Computed values

With PET-OMat-S+D3(BJ) (machine-learned potential), we obtain for NaCaCoH6 in F-43m a shear modulus (Hill average) of 30.18 GPa, a Young's modulus (Hill average) of 74.12 GPa, an elastic constant C11 of 83.07 GPa, an elastic constant C12 of 26.61 GPa, an elastic constant C44 of 31.55 GPa and a Poisson's ratio (Hill average) of 0.228.